According to r2SCAN+rVV10, Li$_{5}$BiSe$_{4}$ (Immm, orthorhombic) has a density of 4.33 g/cm³, an energy above competing phases of 58 meV/atom and a cohesive energy of 3.27 eV/atom. According to r2SCAN+rVV10, CaSnSiS$_{4}$ (Pnma, orthorhombic) has an energy above competing phases of 8 meV/atom.